Computed values

[HSE06+BSE] GaN, uniaxial strain ε = +1.2% along [1-100]: refractive index at λ = 589 nm from the Bethe–Salpeter equation = 2.472; vs lab value: unstrained GaN (wurtzite, P63mc): refractive index 2.3 (at 1550 nm)
[HSE06+BSE] SiN2 (Pa-3), +1.5% uniaxial strain along [110], other dimensions held: refractive index at λ = 589 nm from the Bethe–Salpeter equation = 2.358
[HSE06+BSE] AlBN2 (P-4m2), at 10 GPa: refractive index at λ = 589 nm from the Bethe–Salpeter equation = 2.240
[HSE06+BSE] 3C-SiC (F-43m), +1.5% biaxial strain in the (111) plane: refractive index at λ = 589 nm from the Bethe–Salpeter equation = 2.779; vs lab value: unstrained SiC (3C, F-43m): refractive index 2.64 (at 620 nm, 293 K)
[HSE06+BSE] MgB2GeN4 (I-42m): refractive index at λ = 589 nm from the Bethe–Salpeter equation = 2.314
[HSE06+BSE] rhombohedral Mg2AlIn3O8 (R-3m, No. 166), fixed Mg2AlGa3O8 cell: refractive index at λ = 589 nm from the Bethe–Salpeter equation = 1.879
[HSE06+BSE] monoclinic Ca2P2O7 (C2/m, No. 12): refractive index at λ = 589 nm from the Bethe–Salpeter equation = 1.729; vs lab value: Ca2P2O7 (phase not stated): refractive index 1.585 (at 589 nm)
[HSE06+BSE] TlBiF4 (R-3m): refractive index at λ = 589 nm from the Bethe–Salpeter equation = 2.084